{"formula": "calcium iron tin oxide Ca3Fe6Sn2O16", "sg": "Pm, No. 6", "xc": "r2SCAN+U", "elastic modulus c44 [GPa]": 82.1, "elastic modulus c55 [GPa]": 70.9, "elastic modulus c66 [GPa]": 58.0, "elastic modulus c15 [GPa]": 2.9, "elastic modulus c25 [GPa]": -6.0, "elastic modulus c35 [GPa]": -5.1}
{"formula": "Sc3AgN", "sg": "P4/mbm", "xc": "DFT-r2SCAN", "magnetic moment [μ_B/atom]": 0.2}
{"formula": "KNaPrNbO5", "sg": "P4/nmm, No. 129", "xc": "r2SCAN shifted to the HSE06 gap", "remark": "4f levels left out", "energy at which direct absorption first reaches 1 per micrometre [eV]": 5.68, "calculated onset–gap separation (E_onset − E_gap) [eV]": 0.87, "energy at which direct absorption first reaches 10 per micrometre [eV]": 5.80, "direct absorption coefficient at 589 nm [per μm]": 0.00, "ideal PCE at 0.5 μm absorber thickness (direct transitions only) [%]": 0.0}
{"formula": "intermetallic Y3Mg3PtAu2", "sg": "P-62m, No. 189", "xc": "DFT-r2SCAN", "mean Bader effective charge Q_B of Y [e]": 1.67, "mean Bader effective charge Q_B of Mg [e]": 1.41, "mean Bader effective charge Q_B of Pt [e]": -3.72, "mean Bader effective charge Q_B of Au [e]": -2.76}